Calculated properties

At the SCAN level, a sheet of GeBi₂Se₄ (remark: doubtful: the gap is so narrow that the bands may be crossed or inverted) shows a theoretical smallest direct gap of 0.563 eV.

According to GGA-PBE, Hf3ZrO8 [P-4m2] (+1% biaxial strain in the (110) plane) (remark: doubtful) has a hole mass (harmonic mean over directions) of 1.286 m_e.

According to GGA-PBEsol, TiAl₂ [Cmmm] (under biaxial strain of -1.5% in the (001) plane) has a longest distance from Ti to its first shell of neighbours of 2.927 Å and a strain normal to the (001) plane of 1.055 %.

At the MACE-MPA-0 (machine-learned potential) level, AuInS₂ [P3m1] (remark: without LO-TO splitting) shows a highest zone-center phonon frequency of 271 cm-1.